strained cells' levels (r2SCAN, without spin-orbit coupling) run on stannite copper magnesium tin sulfide finished: deformation potential constant for holes = 0.8 eV
strained cells' levels (r2SCAN, without spin-orbit coupling) run on wurtzite-stannite Cu₂MgS₄Si finished: deformation potential constant for holes = 0.7 eV